{"formula": "FeCo4", "sg": "C2/m", "xc": "EAM (force field)", "lowest Γ-point phonon frequency excluding acoustic modes (imaginary reported as negative) [cm-1]": 138.7}
{"formula": "Fe5Co2", "sg": "Fmmm", "xc": "r2SCAN meta-GGA", "density of states N(E) averaged over approximately EF ± 0.4 eV [states/eV per atom]": 0.527, "degree of spin polarisation around EF [%]": -49.50, "maximum local spin moment [μB]": 2.867}
{"formula": "MoSeTe", "sg": "P-3m1", "case": "P substituting for Se, 1 in 8", "xc": "rev-vdW-DF2", "ΔE_sub [eV]": 0.98}
{"formula": "ordered Sn0.25Ge0.75O2", "sg": "C2", "xc": "GGA-PBEsol", "density [g cm⁻³]": 4.185, "average nearest-neighbor distance [Å]": 1.774, "lattice constant a [Å]": 6.991, "unit-cell parameter b [Å]": 7.000, "lattice constant c [Å]": 7.533, "interaxial angle β in the conventional cell [deg]": 90.13}
{"formula": "HfZrCo2Ni2Si4", "sg": "C2/m", "xc": "WC", "volume per atom [Å3/atom]": 13.3}
{"formula": "Ge5Si2C", "sg": "P3m1", "case": "V_C (q = 0) defect, 32-atom cell, from the pure elements", "xc": "GGA-PBE", "remark": "doubtful: it includes the strain energy of another functional's geometry", "energy of formation [eV]": -2.06}
{"formula": "alpha-SnO", "sg": "P4/nmm", "case": "sheet, 3 layers", "xc": "r2SCAN+D3(BJ)", "E_vac − E_CBM [eV]": 3.78, "lab value": "SnO (P4/nmm): electron affinity = 3.8 eV (printed film about 4 nm thick, UPS)"}
{"formula": "4H-SiC", "sg": "P63mc", "case": "Sb substituting for Si (site 2 of 2), 1 in 16", "xc": "GGA-PBE", "remark": "doubtful: it includes the strain energy of another functional's geometry", "ΔE_sub [eV]": 4.90}
{"formula": "In3Ga2P3As2", "sg": "Cm", "case": "Ga_In (q = 0) defect (next to 3 As and 1 P), 30-atom cell", "xc": "HSE06 hybrid DFT", "calculated largest Eg near the Fermi energy [eV]": 0.795, "calculated E_LUMO − E_HOMO [eV]": 0.795}
{"formula": "InBiSb2Te6", "case": "two-dimensional structure", "xc": "GGA-PBEsol", "average nearest-neighbor distance [Å]": 2.980, "thickness t measured between outermost atomic centres [Å]": 7.322, "lattice constant a [Å]": 4.269, "unit-cell parameter b [Å]": 7.372, "average distance between Bi and its 6 nearest neighbours [Å]": 3.109, "average distance between In and its 6 nearest neighbours [Å]": 3.008}
{"formula": "CdMgAl2Ga2O8", "sg": "Imm2", "xc": "DFT-LDA", "ΔHf [eV atom⁻¹]": -2.68}
{"formula": "WC-type molybdenum mononitride(11-20)", "sg": "P-6m2", "case": "5.7 Å film", "xc": "GGA-PBEsol", "density of states N(E) averaged over approximately EF ± 0.2 eV [states/eV per atom]": 0.455}
{"formula": "HfSnO4", "sg": "Cmmm", "xc": "DFT-LDA", "volume per atom [Å3/atom]": 12.0}
{"formula": "Li3Sb", "sg": "Fm-3m", "case": "(110) surface, 11.5 Å film", "xc": "HSE06@PBE", "calculated electronic band gap [eV]": 1.40, "lab value": "bulk Li3Sb (β, Fm-3m): band gap = 1.25 eV"}
{"formula": "NaLi3AgCl3Br2", "sg": "Imm2", "xc": "GGA-PBEsol", "density [g cm⁻³]": 3.475, "average nearest-neighbor distance [Å]": 2.631, "lattice constant a [Å]": 3.803, "unit-cell parameter b [Å]": 5.511, "lattice constant c [Å]": 19.05, "average distance between Na and its 6 nearest neighbours [Å]": 2.797}
{"formula": "CrMoCN", "sg": "P3m1", "case": "(11-20) surface, 4.2 Å film", "xc": "vdW-DF-cx", "remark": "doubtful", "density of states N(E) averaged over approximately EF ± 0.2 eV [states/eV per atom]": 0.614}